Co1 Gd2 Lu1 S6 in P21/c / r2SCAN meta-GGA / volume 20.2 Å³/atom
B2 La3 N4 in Immm / r2SCAN meta-GGA / volume 14.2 Å³/atom
BaZn2Sb2 in Pnma / DFT (PBE) / volume 28.5 Å³/atom
C4 Cl3 N5 S3 in P21/m / r2SCAN+D4 / ρ 2.08 g/cm3 / formation energy with respect to competing phases 256 meV atom⁻¹
Y2Mg3Zn3 in R3m / r2SCAN meta-GGA / volume 20.6 Å³/atom
As1 K1 Li6 S2 in R-3m / r2SCAN meta-GGA / calculated electronic band gap 2.39 eV
Ba2 Lu1 O6 Sb1 in Fm-3m / r2SCAN meta-GGA / ΔEf -2.96 eV per atom
Au2 Ca1 Na1 in Cmcm / DFT (PBE) / magnetic moment per atom 0.00 Bohr magnetons per atom
Br2 Cl2 Cs2 Ge1 in I4/mmm / r2SCAN meta-GGA / ΔEf -1.57 eV per atom
C36 Cl1 F17 Pb9 in P1 / r2SCAN+rVV10 / calculated electronic band gap 0.19 eV
Co1 Fe1 O3 in R3c / DFT (PBE) / largest atomic magnetic moment 3.26 Bohr magnetons / saturation magnetic polarisation Js 0.00 T / E(lowest non-FM order) − E(FM) -346 meV per magnetic atom
Ag5 Cu3 S4 in C2/m / r2SCANh / calculated minimum vertical gap between the valence and conduction bands 1.82 eV / ρ 5.98 g/cm3 / formation energy with respect to competing phases 2 meV atom⁻¹